Computed values

CoSn2 in I4/mcm, +0.8% biaxial strain in the (100) plane; r2SCAN meta-GGA; c-axis length 5.475 Å; calculated density 8.983 g cm⁻³; nearest-neighbor distance averaged over all atoms 2.716 Å; shortest Co–neighbor distance in the first coordination shell 2.716 Å; maximum distance from Co to its first-shell neighbors 2.738 Å; (100) out-of-plane strain -0.420 % [measured: unstrained CoSn2 (C16 (CuAl2 type), I4/mcm): a = 6.361, c = 5.452 Å (X-ray diffraction)]
SnNS3 in No. 148, ε_[11-20] = -1.2%, uniaxial; r²SCAN+rVV10; c-axis length 21.68 Å; calculated density 3.805 g cm⁻³; nearest-neighbor distance averaged over all atoms 1.894 Å; shortest N–neighbor distance in the first coordination shell 1.689 Å; maximum distance from N to its first-shell neighbors 1.697 Å; average Poisson strain 0.593 %
In8As7Sb in No. 146, ε_[11-20] = +3%, uniaxial; DFT (PBEsol); c-axis length 12.83 Å; calculated density 6.099 g cm⁻³; nearest-neighbor distance averaged over all atoms 2.650 Å; shortest In–neighbor distance in the first coordination shell 2.630 Å; maximum distance from In to its first-shell neighbors 2.877 Å; average Poisson strain -0.813 %
InCu5F8 in No. 166; r2SCAN meta-GGA (remark: doubtful); c-axis length 17.72 Å
W3TaSe8 in No. 187, ε_[11-20] = +1%, uniaxial; r²SCAN+D3(BJ); c-axis length 25.97 Å; calculated density 8.969 g cm⁻³; nearest-neighbor distance averaged over all atoms 2.542 Å; shortest W–neighbor distance in the first coordination shell 2.535 Å; maximum distance from W to its first-shell neighbors 2.544 Å; average Poisson strain -0.186 %
NaHCl2 in No. 58, ε_[010] = +4.5%, uniaxial; HSE06 hybrid DFT (remark: doubtful: two programs disagree under PBEsol); c-axis length 4.163 Å